Calculated properties

Compound  Case  Functional  Remark  Stable charge with the Fermi level at the VBM of 4H-SiC [e]  Stable charge with the Fermi level at the CBM of 4H-SiC [e]
interstitial C defect in the near-interface region of a SiO2/4H-SiC(11-20) stack  0.8 Å into the amorphous SiO2 from interface 1, bonded to 1 C + 1 O at charge +2, bonded to 1 C + 1 O + 1 Si at charge 0  TASK  one site in one model; shallow levels aren't counted  2  0.00